Formula; Case; Theory; Remark; log10 of the probability of reaction per impinging gas molecule at 300 °C, provided the layer does not block it
HCHO(a) → HCO(a) + H(a) on Ru(0001) precovered with 1.3 2,4-dimethylpentadienyl/nm²; 1.59 nm² cell, dmpd: 2,4-dimethylpentadienyl; harmonic transition-state theory on optB88-vdW//rev-vdW-DF2; "the same calculation in rev-vdW-DF2 missed its lab check on clean surfaces' barriers; any barrier to entering the layer is left out"; 0.0